Simulation summary

Task: estimate the r2SCAN result for the (010) surface of osmium zinc silicide OsZnSi (Fdd2, No. 43).
Answer: surface energy 1.91 J/m²

Task: estimate the r2SCAN+rVV10 result for the Er₂CoSbI₂(0001) surface (P3m1, No. 156) (NSP calculation).
Answer: surface energy 0.11 J/m²

Task: estimate the r2SCAN result for the B8 BaO(20-23) surface.
Answer: surface energy 0.66 J/m²

Task: estimate the r2SCAN result for the (112) surface of hafnium tantalum silicide HfTaSi (I4/mmm, No. 139).
Answer: surface energy 2.21 J/m²

Task: estimate the r2SCAN result for the (201) surface of HfNi4As2 (P42/mnm) (no spin).
Answer: surface energy 1.57 J/m²

Q: What does r2SCAN give for the (211) surface of lead zirconium oxide Pb₂ZrO₆ (P4₂/mnm, No. 136) (remark: perhaps lowered by a distortion)?
A: The surface energy is 1.08 J/m².

Task: estimate the r2SCAN+rVV10 result for the (51-2) surface of AgZnGaTe3 (Cm).
Answer: surface energy 0.41 J/m²

Task: estimate the r2SCAN result for the GaSi₃C₃N(010) surface (Pm, No. 6).
Answer: surface energy 2.69 J/m²